Calculated properties

Task: estimate the r2SCAN-L result for Au₁₂Cr₂Mo (I4/m, tetragonal) (remark: doubtful: it includes the strain energy of another functional's geometry).
Answer: energy of mixing from CrAu4 and MoAu4 in the I4/m structure -22.44 meV/atom